Calculated properties

Compound, Space group, System, Method, Remark, Result
monoclinic HfO2(-111) hydroxylated to 2.3 bridged and 2.3 terminal OH groups/nm², -, "N atom (in C7H11HfN; bonded to 2 C and Hf, and to Hf of the surface) of the adsorbed product of the step O-H* + O-Hf(C5H5)(NMe2)2* → (O)2Hf(C5H5)(NMe2)* + HNMe2 (earlier: HfCp(NMe2)3 binds at O-H and loses NMe2 as HNMe2), coverage 0.76 per nm²", r²SCAN ΔSCF on r²SCAN+rVV10 geometries, not checked against measurements; the product may have lower forms, "core-level shift of N 1s, referenced to N bonded to 2 C and Hf in isolated HfCp(NMe2)3, mean of 3 such atoms 0.20 eV; initial-state part of the N 1s shift relative to N bonded to 2 C and Hf in gaseous HfCp(NMe2)3, a mean over 3 such atoms 1.21 eV; relaxation contribution to the N 1s BE shift relative to N bonded to 2 C and Hf in the free HfCp(NMe2)3 molecule, a mean over 3 such atoms -1.01 eV"
SiO2/Si3N4 interface, -, N atom (bonded to 3 Si at 1.70 to 1.76 Å; 2.9 Å from the defect's centre; 6.2 Å into the amorphous Si3N4 from the other interface) at an N vacancy (charge 0; spin moment 1 μB; 6.2 Å into the amorphous Si3N4 from the interface) in a stack, PBEsol ΔSCF on HSE06 geometries, atoms' shifts narrowly missed their lab check; one small model of the interface; the mean of any spin-split line, XPS binding-energy shift of N 1s from the same atom's defect-free value -0.32 eV
structurally distorted (100)-oriented cubic TaN with a bare surface, -, "N atom (bonded to C and W, and to Ta of the surface) of intact adsorbed W(NtBu)2(NMe2)2, coverage 0.65 per nm²", PBEsol ΔSCF on r²SCAN+rVV10 geometries, "not checked against measurements; the thin slab distorts; the surface is metastable, as it has a lower form; the slab is probably too thin, so it may be 0.4 eV off; at best metastable, as a reacted form is lower; a bond of the surface opens", "core-level N 1s binding-energy shift (relative to N bonded to C and W in gaseous W(NtBu)2(NMe2)2, after adding the adsorbate-free surface's work function) -0.95 eV"
surface-hydroxylated anatase TiO2(001) (4.7 OH_t/nm²), -, "N atom (bonded to N and C) of intact adsorbed benzotriazole, coverage 0.78 per nm²", r²SCAN ΔSCF on r²SCAN+rVV10 geometries, not checked against measurements; the real surface's full reconstruction is left out, core-level N 1s binding-energy shift (relative to N bonded to N and C in gaseous benzotriazole) 0.12 eV; initial-state part of the N 1s shift (relative to N bonded to N and C in gaseous benzotriazole) 1.48 eV; final-state (screening) part of the N 1s shift (relative to N bonded to N and C in gaseous benzotriazole) -1.36 eV
Si3N4 on Si(001), -, N atom (bonded to 2 Si at 1.63 to 1.65 Å with an angle of 133°; 2.9 Å from the defect's centre; 0.3 Å into the amorphous Si3N4 from the interface) at interstitial H (charge +1; 2.2 Å into the Si from the interface) in a stack, HSE06 ΔSCF, atoms' shifts narrowly missed their lab check; one small model of the interface, XPS binding-energy shift of N 1s from the same atom's defect-free value 0.79 eV
bare monoclinic ZrO2(-111), -, "N atom (bonded to 2 C and Ta, and to Zr of the surface; one of 2 alike) of intact adsorbed Ta(NMe2)5, coverage 0.75 per nm²", HSE06 ΔSCF on r²SCAN+rVV10 geometries, "not checked against measurements; partly dissociated, with a bond stretched by over 18%", "N 1s core-level shift vs. N bonded to 2 C and Ta in gas-phase Ta(NMe2)5, averaged over 5 such atoms -0.22 eV"
clean (110)-oriented NiAl surface, -, "N atom (bonded to 2 C and Hf; one of 2 alike) of intact adsorbed HfCp(NMe2)3, coverage 1.08 per nm²", PBEsol ΔSCF on r²SCAN+rVV10 geometries, "not checked against measurements; the hole is probably overscreened in this small cell; a charge-transfer final state, so the main line may lie higher", "core-level N 1s binding-energy shift (relative to N bonded to 2 C and Hf in gaseous HfCp(NMe2)3, a mean over 3 such atoms, after adding the adsorbate-free surface's work function) 0.91 eV"
fully strained Al0.25Ga0.75N on (0001) GaN, -, N atom (bonded to 4 Ga at 1.91 to 1.97 Å; 2.4 Å from the defect's centre; 4.3 Å into the GaN from the interface at the Ga face (0001) of GaN) at interstitial H (charge -1; 2.9 Å into the GaN from the interface at the Ga face (0001) of GaN) in a stack, PBEsol ΔSCF on HSE06 geometries, atoms' shifts narrowly missed their lab check; one small model of the interface; the alloy is an ordered stand-in, "XPS binding-energy shift of N 1s from the same atom's defect-free value -0.75 eV; N 1s chemical shift due to initial-state effects, relative to the same atom in the defect-free system -0.72 eV; screening part of the defect-induced N 1s core-level shift (same atom, with vs. without the defect) -0.03 eV"
Si4O5N2/Si(001), -, N atom (bonded to 3 Si at 1.70 to 1.72 Å; 4.7 Å from the defect's centre; 3.7 Å into the amorphous Si4O5N2 from the other interface) at interstitial H (charge -1; 4.2 Å into the amorphous Si4O5N2 from the interface) in a stack, PBEsol ΔSCF on HSE06 geometries, atoms' shifts narrowly missed their lab check; one small model of the interface, "XPS binding-energy shift of N 1s from the same atom's defect-free value -0.32 eV; N 1s chemical shift due to initial-state effects, relative to the same atom in the defect-free system -0.30 eV; screening part of the defect-induced N 1s core-level shift (same atom, with vs. without the defect) -0.02 eV"
β-Si3N4(0001) with 6.0 NH2 and 6.0 NH per nm², -, "N atom (in a molecule with no bond to the surface; bonded to 2 C and Zr; accepting an H bond from N; one of 4 alike) of intact adsorbed Zr(NEtMe)4, coverage 0.67 per nm²", PBEsol ΔSCF on r²SCAN+rVV10 geometries, not checked against measurements, N 1s core-level shift with respect to N bound to 2 C and Zr in gaseous Zr(NEtMe)4 -0.67 eV
"(111)-oriented CoSi2 with a bare surface ending in the atomic planes Si, Co, Si", -, "N atom (bonded to 2 C and Si, and to Si of the surface; one of 2 alike) of intact adsorbed SiH2(NEt2)2, coverage 0.91 per nm²", r²SCAN ΔSCF on r²SCAN+rVV10 geometries, "not checked against measurements; partly dissociated, with a bond stretched by over 18%; at best metastable, as a reacted form is lower", "core-level N 1s binding-energy shift (relative to N bonded to 2 C and Si in gaseous SiH2(NEt2)2, after adding the adsorbate-free surface's work function) 0.19 eV"
OCH3-terminated α-cristobalite SiO2(101) (4.9 OCH3/nm²), -, "N atom (in NH2; bonded to 2 H, and to C of the surface; accepting an H bond from O, donating an H bond to O) of reacted NH3 (split into CH5N (with CH3 from the slab, with no bond to the surface) and H (on O)), coverage 0.61 per nm²", HSE06 ΔSCF on r²SCAN+rVV10 geometries, not checked against measurements; other products may be lower, XPS chemical shift of N 1s vs. N bonded to 3 H in NH3(g) -1.10 eV
4H-SiC, P63mc, "N on C's site next to O on C's site, 4H polytype, charge -1, on the C site with 4 Si at 1.89 Å and the C site with 4 Si at 1.88 to 1.90 Å, atom: N with 3 Si at 1.74 to 1.79 Å, part of the defect", HSE06 ΔSCF on r²SCAN geometries, such values missed their lab check, N 1s core-level binding energy shift relative to substitutional N on the C site in charge state +1 -2.51 eV
bare Ti(0001), -, "N atom (in H3N2; bonded to H and N, and to 3 Ti of the surface) of the adsorbed product of the step N2H4 → NHNH2* + H* (N2H4 dissociates at a bond to H), coverage 0.84 per nm²", r²SCAN ΔSCF on r²SCAN+rVV10 geometries, not checked against measurements; the product may have lower forms, work-function-corrected N 1s BE shift (adsorbate-free surface Φ added) relative to N bonded to 2 H and N in gas-phase N2H4 -2.19 eV; ΔBE_initial(N 1s) vs N bonded to 2 H and N in gas-phase N2H4 (adsorbate-free surface WF added) 1.85 eV; screening contribution to the N 1s binding energy shift with respect to N bound to 2 H and N in gaseous N2H4 (adsorbate-free surface work function added) -4.04 eV
Si3N4/GaN (polar faces), -, N atom (bonded to 2 Si at 1.73 to 1.74 Å and 1 Ga at 1.88 Å; 2.9 Å from the defect's centre; 1.1 Å into the amorphous Si3N4 from the interface at the Ga face (0001) of GaN) at an N dangling bond (backed by two Si and one Ga) (charge -1; 1.3 Å into the amorphous Si3N4 from the interface at the Ga face (0001) of GaN) in a stack, PBEsol ΔSCF on HSE06 geometries, atoms' shifts narrowly missed their lab check; one small model of the interface, "XPS binding-energy shift of N 1s from the same atom's defect-free value -0.52 eV; N 1s chemical shift due to initial-state effects, relative to the same atom in the defect-free system -0.49 eV; screening part of the defect-induced N 1s core-level shift (same atom, with vs. without the defect) -0.03 eV"
HZO, Pc, "complex of O-site N and Hf-site Ti (NO–TiHf), polar orthorhombic phase, Hf and Zr in alternate (001) planes, charge -1, on the O site with 2 Hf at 2.12 to 2.24 Å and 2 Zr at 2.15 to 2.26 Å, atom: N with 1 Ti at 1.90 Å, 2 Zr at 2.15 to 2.26 Å and 1 Hf at 2.23 Å, part of the defect", HSE06 ΔSCF on r²SCAN geometries, such values missed their lab check, N 1s core-level binding energy shift relative to substitutional N on the O site in charge state -1 0.31 eV
Al2O3 on GaN(0001), -, N atom (bonded to 1 H at 1.01 Å and 3 Ga at 1.95 to 1.97 Å; bonded to the added H; 1.2 Å into the GaN from the interface at the Ga face (0001) of GaN) at interstitial H (charge +1; 2.2 Å into the GaN from the interface at the Ga face (0001) of GaN) in a stack, PBEsol ΔSCF on HSE06 geometries, atoms' shifts narrowly missed their lab check; one small model of the interface; the glass has partly ordered, "shift in the nitrogen 1s core-electron binding energy from its mean inside the pristine GaN 1.14 eV; initial-state term of the N 1s XPS chemical shift, measured from the mean peak position within the GaN layer of the defect-free model 0.72 eV; final-state contribution to the N 1s binding-energy shift relative to the mean line inside defect-free GaN 0.42 eV"
clean (100)-oriented MgO surface, -, "N atom (bonded to 2 C and Sn, and to Mg of the surface; one of 3 alike) of intact adsorbed Sn(NMe2)4, coverage 0.71 per nm²", r²SCAN ΔSCF on r²SCAN+rVV10 geometries, not checked against measurements, XPS chemical shift of N 1s relative to nitrogen bonded to 2 C and Sn in gaseous tetrakis(dimethylamino)tin -0.61 eV; initial-state contribution to the N 1s core-level shift relative to N bonded to 2 C and Sn in gas-phase Sn(NMe2)4 0.34 eV; final-state effect in the N 1s core-level binding energy shift with respect to N coordinated to 2 C and Sn in gas-phase TDMASn -0.95 eV
Ru(0001) (clean surface), -, "N atom (bonded to 2 C and Zr) of intact adsorbed ZrCp(NMe2)3, coverage 0.99 per nm²", RPBE ΔSCF on r²SCAN+rVV10 geometries, "not checked against measurements; partly dissociated, with a bond stretched by over 18%; the hole is probably overscreened in this small cell; a charge-transfer final state, so the main line may lie higher", "core-level N 1s binding-energy shift (relative to N bonded to 2 C and Zr in gaseous ZrCp(NMe2)3, a mean over 3 such atoms, after adding the adsorbate-free surface's work function) 0.14 eV"
a-Al2O3 (7.2 OH/nm²), -, "N atom (bonded to 2 C and Mo, and to Al of the surface) of intact adsorbed Mo(NtBu)2(NMe2)2, coverage 0.45 per nm²", r²SCAN ΔSCF on r²SCAN+rVV10 geometries, "not checked against measurements; one small patch, and a learned potential made the glass; the surface is metastable, as it has a lower form; at best metastable, as a reacted form is lower; a bond of the surface opens", N 1s XPS binding-energy shift relative to N bonded to 2 C and Mo in gaseous (tBuN)2(Me2N)2Mo 0.93 eV; initial-state part of the N 1s shift (relative to N bonded to 2 C and Mo in gaseous Mo(NtBu)2(NMe2)2) 1.44 eV; final-state (screening) part of the N 1s shift (relative to N bonded to 2 C and Mo in gaseous Mo(NtBu)2(NMe2)2) -0.51 eV
GaN(0001) with an overlayer of HfO2, -, N atom (bonded to 4 Ga at 1.91 to 2.00 Å; 2.0 Å from the defect's centre; 1.5 Å into the GaN from the interface at the Ga face (0001) of GaN) at a Ga dangling bond (backed by three N) (charge 0; spin moment 1 μB; 0.7 Å into the GaN from the interface at the Ga face (0001) of GaN) in a stack, PBEsol ΔSCF on HSE06 geometries, atoms' shifts narrowly missed their lab check; one small model of the interface; the mean of any spin-split line, XPS binding-energy shift of N 1s from the same atom's defect-free value -0.07 eV
wurtzite AlN, P63mc, "B on Al's site next to Mg on Al's site, charge -1, atom: N with 1 B at 1.59 Å, 2 Al at 1.89 to 1.90 Å and 1 Mg at 2.07 Å, 1.6 Å from the defect", HSE06 ΔSCF on r²SCAN geometries, such values missed their lab check, change in nitrogen 1s binding energy from its perfect-crystal value -0.79 eV
bare Cu(111), -, "N atom (bonded to 2 H and N, and to Cu of the surface) of intact adsorbed tBuNHNH2, coverage 1.14 per nm²", PBEsol ΔSCF on r²SCAN+rVV10 geometries, not checked against measurements, "core-level N 1s binding-energy shift (relative to N bonded to 2 H and N in gaseous tBuNHNH2, after adding the adsorbate-free surface's work function) 0.23 eV"
"Si0.5Ge0.5(100) surface with OH bound to the Si atom and H to the Ge atom of each dimer, on alternating sides of the row", -, "N atom (in N2, which has no bond to the surface; bonded to N; accepting an H bond from O; one of 2 alike) of reacted N2O (split into N2 (with no bond to the surface) and O (on Si)), coverage 0.82 per nm²", HSE06 ΔSCF on r²SCAN+rVV10 geometries, "not checked against measurements; one random arrangement of the alloy; other products may be lower; less sure, as electrons probably drifted into a level that the hole pulls down; a charge-transfer final state, so the main line may lie higher", N 1s binding energy minus that of N bonded to N in gaseous N2O -2.59 eV
Ir(111) (clean surface), -, "N atom (in a molecule with no bond to the surface; bonded to H and 2 Si) of intact adsorbed SiMe3(NHSiMe3), coverage 0.98 per nm²", PBEsol ΔSCF on r²SCAN+rVV10 geometries, "not checked against measurements; at best metastable, as a reacted form is lower", "core-level N 1s binding-energy shift (relative to N bonded to H and 2 Si in gaseous SiMe3(NHSiMe3), after adding the adsorbate-free surface's work function) -0.79 eV"
wurtzite GaN, P63mc, "Be on Ga's site next to P on N's site, charge +1, atom: N with 1 Be at 1.73 Å, 1 P at 1.89 Å and 2 Ga at 2.04 to 2.05 Å, 1.7 Å from the defect", PBEsol ΔSCF on r²SCAN geometries, such values missed their lab check, change in nitrogen 1s binding energy from its perfect-crystal value 0.95 eV